Co1 Rh1 Sn1 Ti1 [F-43m], indium replacing tin (In_Sn), site fraction 1/8 by DFT-r2SCAN (remark: not the ground state) → unit-cell edge length a 6.214 angstrom, average distance from the dopant site to its 8 nearest neighbors 2.706 angstrom, lattice volume change on a per-atom basis -0.083 %
Pt2 S2 Se4 Sn1 [C2/m], neutral platinum-on-selenium antisite defect (Pt_Se) (next to 3 Pt), cell size N_atoms = 27 by r2SCAN+rVV10 → mean outward NN displacement Δr around the defect -0.039 angstrom, largest displacement magnitude among host-lattice atoms 0.065 angstrom
Br4 O1 Tl1 W1 [P-1] by rMS-RPBEl → electronic density of states near the Fermi level (within about 0.4 eV) 0.574 states/eV per atom
alpha-cristobalite SiO2 [P41212], (001) surface, 7.0 Å film by r2SCAN+rVV10 → EA 4.2 eV [experiment: SiO2 (amorphous): electron affinity = 0.9 eV (298 K)]
TlSe-type InGaTe2 [I4/mcm], Pd substituting for In, 12.5% Pd by DFT-r2SCAN → calculated max. energy gap near E_F 0.204 eV, calculated E_gap (HOMO-LUMO) 0.000 eV
bismuth selenide iodide (BiSeI) [P2_1/m], two-dimensional crystal, 1-layer by HSE12 → VBM depth below vacuum 6.7 eV [experiment: BiSeI (Pnma): ionisation energy = 6.3 eV (approximate; BiOI contamination observed on sample surface)]
Ag1 Pt4(110) slab [I4/m], film thickness 13.3 Å by HISS+SOC → WF 5.3 eV
Fe1 Mn1 Ni3 Pd3 [P4mm], copper replacing manganese (Cu_Mn), site fraction 1/4 by DFT-r2SCAN → electronic density of states near the Fermi level (within about 0.4 eV) 0.600 states/eV per atom, spin polarisation near the Fermi level -49.23 %, net spin magnetization integrated over the cell 36.26 μB, maximum local spin moment 3.938 μB
MgNi6In5 [C2/m], (100) surface, 19.6 Å film by SevenNet-l3i5 (machine-learned potential) → surface formation energy 0.8 J/m²
YNi2GeP [I4mm], Si substituting for Ge, 1 in 5 by DFT-HSE06 → electronic density of states near the Fermi level (within about 0.4 eV) 0.315 states/eV per atom
Au6 Hf1 Mg5 [C2/m] by SG4 (remark: doubtful: it includes the strain energy of another functional's geometry) → E_f -0.6 eV/atom
Bi2 Ru1 Zr6 [P31m], neutral zirconium-on-bismuth antisite defect (Zr_Bi), cell size N_atoms = 27 by optB86b-vdW → electronic density of states near the Fermi level (within about 0.4 eV) 1.021 states/eV per atom
silver bismuth ditelluride (AgBiTe2) [R-3m] by DFT-r2SCAN → electronic density of states near the Fermi level (within about 0.4 eV) 0.153 states/eV per atom
Ca1 Mn2 O6 Sn1 [R3], magnesium replacing manganese (Mg_Mn) (site 2 of 2), site fraction 1/8 by r2SCAN+rVV10 → net spin magnetization integrated over the cell 27 μB, maximum local spin moment 4.053 μB
Ho1 K1 S2 [R-3m] by DFT-r2SCAN (remark: not the ground state) → calculated VBM–CBM gap 1.5 eV
Pt1 S6 Sn3 Te2 [Cm], indium replacing tin (In_Sn) (next to 4 S and 2 Te), site fraction 1/12 by DFT-PBEsol → substitution energy 0.1 eV
Ag1 La1 Y4(110) slab [P4/mmm], film thickness 10.1 Å by mBEEF → WF 2.9 eV
NiTe [I4/m] by DFT-r2SCAN → E_f -0.2 eV/atom [experiment: NiTe (NiAs type, P63/mmc): formation enthalpy = -37.6 kJ/mol (298 K)]
Cu2 Ir1 Sc4 Zn1 [R-3m] by DFT-PBEsol → C33 194.2 GPa, C44 40.14 GPa, isotropic Poisson ratio (VRH) 0.314, polycrystalline longitudinal sound velocity 4.954 km s⁻¹, aggregate shear-wave velocity V_S 2.581 km s⁻¹, Debye temperature from elastic constants 335.6 K
ScHfN2 [P4/mmm], (110) surface, 4.5 Å film by DFT-PBEsol → WF 2.2 eV
Al1 Cl6 Sc1 [R3] by DFT-r2SCAN → calculated lowest direct band-gap energy E_dir 4.331 eV
La2Sc, (110) film, about 10 Å thick by DFT-PBEsol → unit-cell edge length a 5.090 angstrom, b-axis length 14.16 angstrom, average nearest-neighbour interatomic distance 3.224 angstrom, separation of the outermost nuclei along the surface normal 7.488 angstrom
Y3RhPd2InSn2 [Amm2], (010) surface, 6.6 Å film by DFT-r2SCAN → average nearest-neighbour interatomic distance 2.836 angstrom, separation of the film's two opposite outermost atomic planes 5.003 angstrom, separation of the closest pair of atoms 2.745 angstrom
Cd1 S5 Se1 Zn5 [Cm], neutral selenium-on-sulfur antisite defect (Se_S) (site 3 of 5), cell size N_atoms = 36 by rMS-RPBEl → calculated max. energy gap near E_F 1.803 eV, calculated E_gap (HOMO-LUMO) 1.803 eV